Calculated properties

| Crystal | Space group | System | Functional | Remark | Result |
|---|---|---|---|---|---|
| BaCu2In | R-3m | Vac(Ba)^{0}, periodic cell with 32 atoms | HISS | - | DOS within ~0.4 eV of EF 0.449 states/eV per atom |
| YAuGe | Cmc21 | - | DFT-HSE06 | doubtful: the average over energy may be far from the value at the Fermi level itself, and can even change the other way | DOS within ~0.4 eV of EF 0.283 states/eV per atom |
| VTe2 | P-3m1 | Mn(V), on 1 of 9 sublattice sites | rVV10 | - | DOS within ~0.4 eV of EF 0.732 states/eV per atom; spin polarization near the Fermi level 46.63 %; net magnetic moment of the simulation cell (spin only) 12.7 μ_B; largest local magnetic moment (spin contribution) 3.064 μ_B |
| Nb2CrB2 | P4/mbm | - | OFR2 | - | DOS within ~0.4 eV of EF 0.342 states/eV per atom |